Within PET-MAD (a learned potential), a Σ3(112) grain boundary in Rh with S at interstitial site 1 and Cl at interstitial site 3 is found to have an E_seg per defect of -1.07 eV, a γ_GB of -1.08 J m⁻² and an excess volume ΔV/A of 2.36 Å. a Σ5(310) grain boundary in copper with oxygen atoms occupying interstices 1, 2 and 3 was studied in HSE06 (VASP, on a learned potential's structure, coarse mesh), where its E_seg per defect equals -1.13 eV. Within PET-MAD (a learned potential, grain ang: 18, relaxed ang: 12), a Σ9(221) coincidence-site-lattice boundary in copper hosting carbon in interstitial cavity no. 3 is found to have an E_seg per defect of -0.3 eV and an excess volume ΔV/A of 0.390 Å. a Σ5(310) grain boundary in Mo with C for its tight atom was studied in r2SCAN (our DFT code, on a learned potential's structure, mesh ang: 32), where its E_seg per defect equals -2.42 eV. a (21-30) GB in Ru (configuration 2) with interstitial C at site 1 was studied in r2SCAN (our DFT code, on a learned potential's structure, grain ang: 15, mesh ang: 32, relaxed ang: 11), where its E_seg per defect equals -1.31 eV. Within r2SCAN (VASP, on a learned potential's structure, coarse mesh), a Σ27(115) grain boundary in Cu with S in hole 1 and S for its roomy atom, in a 2-fold cell is found to have an E_seg per defect of -0.97 eV. Within r2SCAN (our DFT code, on a learned potential's structure, mesh ang: 32), a Σ9(221) grain boundary in Cu with O in hole 1 and S for its tight atom is found to have an E_seg per defect of -0.77 eV. Within DFT-r2SCAN, a Σ27(115) CSL boundary in copper with its spacious host-atom site left vacant is found to have an E_seg per defect of -0.177 eV, a γ_GB of 1.77 J m⁻², an excess volume ΔV/A of 1.01 Å and a specific grain boundary resistance of 0.414 fΩ m². a Σ5(310) grain boundary in Mo with O for its tight atom was studied in DFT-r2SCAN, where its E_seg per defect equals -2.39 eV and its excess volume ΔV/A equals 0.734 Å. a W Σ3(112) grain boundary with a vacancy at the loose site was studied in DFT-r2SCAN, where its E_seg per defect equals -3.47 eV and its excess volume ΔV/A equals 0.0881 Å. a (11-21) ruthenium grain boundary decorated with S interstitials in voids 1 and 2 and S substitutions on both the dilated and compressed lattice sites was studied in PET-MAD (a learned potential, grain ang: 16, relaxed ang: 11), where its E_seg per defect equals -0.88 eV and its excess volume ΔV/A equals 2.89 Å. Within DFT-r2SCAN, a Σ9(114) grain boundary in Mo, second form, with its roomy atom taken out and its tight atom taken out is found to have an E_seg per defect of -3.16 eV, a γ_GB of 2.202 J m⁻² and an excess volume ΔV/A of 0.323 Å. a Σ7(123) grain boundary in Cu with S in hole 3 and C for its tight atom, in a 2-fold cell was studied in HSE06 (our DFT code, on a learned potential's structure, coarse mesh), where its E_seg per defect equals -0.69 eV and its γ_GB equals 0.39 J m⁻². Within DFT-r2SCAN, the O-doped W Σ3(110) twist GB (dopant on the small-volume substitutional site) is found to have an E_seg per defect of -1.49 eV, a γ_GB of -0.26 J m⁻², an excess volume ΔV/A of 0.699 Å and a specific grain boundary resistance of 1.720 fΩ m². Within DFT-r2SCAN, a Σ9(221) coincidence-site-lattice boundary in rhodium hosting sulfur in interstitial cavity no. 1 is found to have an E_seg per defect of -1.13 eV, a γ_GB of 0.34 J m⁻² and an excess volume ΔV/A of 0.683 Å. a (11-22) grain boundary in ruthenium with oxygen occupying interstitial position 3 was studied in HSE06 (our DFT code, on a learned potential's structure, coarse mesh), where its E_seg per defect equals -0.18 eV. the iridium Σ11(113) boundary hosting oxygen in interstitial void no. 1 was studied in DFT-r2SCAN, where its E_seg per defect equals -1.54 eV, its γ_GB equals -1.41 J m⁻², its excess volume ΔV/A equals 0.895 Å and its specific grain boundary resistance equals 0.822 fΩ m². a Mo Σ13(510) GB with S substituted for Mo at the open site was studied in PET-MAD (a learned potential), where its E_seg per defect equals -0.58 eV, its γ_GB equals 1.31 J m⁻² and its excess volume ΔV/A equals 0.980 Å. a Σ11(113) grain boundary in Ir with P for its tight atom was studied in DFT-r2SCAN, where its E_seg per defect equals -1.46 eV and its excess volume ΔV/A equals 1.11 Å. Within r2SCAN (our DFT code, on a learned potential's structure, mesh ang: 32), a Σ13(510) grain boundary in Cu with C at interstitial site 1, O at the roomy substitutional site and a vacancy at the tight site is found to have an E_seg per defect of -0.86 eV. Within r2SCAN (VASP, on a learned potential's structure, cutoff ev: 450, mesh ang: 32, semicore: True), Mo Σ9(114) GB + O_i (site 1) + C_i (site 3) is found to have an E_seg per defect of -1.93 eV and a γ_GB of -0.81 J m⁻². the rhodium Σ11(113) boundary hosting hydrogen in interstitial void no. 1 was studied in HSE06 (VASP, on a learned potential's structure, coarse mesh), where its E_seg per defect equals -0.13 eV and its γ_GB equals 0.41 J m⁻². Within r2SCAN (our DFT code, on a learned potential's structure, mesh ang: 48), a Σ = 3 (112) boundary in tungsten with Si_W at the site of large free volume is found to have an E_seg per defect of -0.26 eV. Within PET-MAD (a learned potential, grain ang: 16, relaxed ang: 11), the Ru (11-23) grain boundary (structure 2) with vacancies at both the loose and tight sites is found to have an E_seg per defect of -1.09 eV, a γ_GB of 3.136 J m⁻² and an excess volume ΔV/A of 0.642 Å.